{"compound": "Zr2Be2In", "space_group": "P-3m1", "system": "(10-11) surface", "method": "r2SCAN meta-GGA", "remark": "perhaps lowered by a distortion", "E_surf [J m⁻²]": 0.20}
{"compound": "monoclinic Ba3NTl", "space_group": "C2/m, no. 12", "method": "r2SCAN meta-GGA", "volume per atom [A^3/atom]": 36.3}
{"compound": "monoclinic O4Y2", "space_group": "C2/m, no. 12", "method": "HSE06 hybrid DFT", "theoretical band gap [eV]": 5.74}
{"compound": "monoclinic Ca8KMn15Sb16", "space_group": "Cm, no. 8", "method": "r2SCAN+rVV10", "theoretical band gap [eV]": 0.00}
{"compound": "orthorhombic AlCeCu4", "space_group": "Cmmm, no. 65", "system": "(131) face", "method": "r2SCAN meta-GGA", "vacuum work function [eV]": 3.58}
{"compound": "triclinic AuPS4", "space_group": "P-1, no. 2", "method": "HSE06 hybrid DFT", "theoretical smallest valence-to-conduction band separation at the same k-point [eV]": 2.34, "bandgap calculated with spin–orbit coupling (SOC) [eV]": 1.90}
{"compound": "Sm2TmSi2", "space_group": "P4/mbm", "system": "interstitial P", "method": "r2SCAN meta-GGA", "remark": "4f moments left out", "interstitial phosphorus binding energy [eV]": 2.02, "ΔV on adding one P atom [Å³]": 18.3, "change in total magnetic moment of the cell on adding one P atom [μ_B]": -0.31}
{"compound": "triclinic Cr8Cu7O32Zn", "space_group": "P-1, no. 2", "method": "r2SCAN+U", "K_0 [GPa]": 84}